DFT results

- (110) silicon with a SiO$_2$ overlayer, Si dangling bond (backed by three Si, a centre of the Pb family) near the interface, 0.9 Å into the Si from interface 1, total charge 0, reaction: Si• + H2 → Si-H + H: r2SCAN+rVV10 + transition-state theory with a kT/h prefactor (remark: one path at one site in one model; the released atom ends up bonded, not free; the same calculation in HSE06 missed its lab check) log10(k$_f$/s⁻¹) with zero-point energy correction at 125 °C 2.2, log10(k$_f$/s⁻¹) with zero-point energy correction at 400 °C 6.8, common logarithm of the zero-point-corrected back-reaction rate in s⁻¹ at 125 °C 4.1, common logarithm of the zero-point-corrected back-reaction rate in s⁻¹ at 400 °C 7.9
- near-interface regular Al–O bond, a-Al$_2$O$_3$ on a-SiO$_2$, 0.6 Å into the amorphous Al2O3 from interface 1, total charge 0, reaction: Al-O + H2 → Al-H + H-O: HISS + transition-state theory with a kT/h prefactor (remark: one path at one site in one model; not checked against measurements) log10(k$_f$/s⁻¹) with zero-point energy correction at 125 °C -12.4, log10(k$_f$/s⁻¹) with zero-point energy correction at 400 °C -1.8, common logarithm of the zero-point-corrected back-reaction rate in s⁻¹ at 125 °C 4.6, common logarithm of the zero-point-corrected back-reaction rate in s⁻¹ at 400 °C 8.2